{"formula": "PbI2", "sg": "Pnma", "xc": "r²SCAN+rVV10", "energy above the lowest-energy combination of other phases [meV/atom]": 40}
{"formula": "NaSnTeI", "sg": "Pmm2", "xc": "r²SCAN+rVV10", "energy above the lowest-energy combination of other phases [meV/atom]": 30}
{"formula": "HfBe2", "sg": "P63/mmc", "xc": "r2SCAN", "energy above the lowest-energy combination of other phases [meV/atom]": -2, "density of states at the Fermi level [per eV per atom]": 0.22}
{"formula": "Zr₆IrPb₂", "sg": "P6̄2m", "xc": "r2SCAN", "energy above the lowest-energy combination of other phases [meV/atom]": -5}